At the DFT-r2SCAN level, Rh$_{2}$ReMoTi$_{2}$C$_{3}$ (P6$_{3}$mc) shows a calculated band gap E$_{g}$ of 0.00 eV. According to r2SCAN+rVV10, the (103) facet of Sc$_{3}$As$_{2}$S (Immm) has a surface energy γ of 0.86 J m⁻².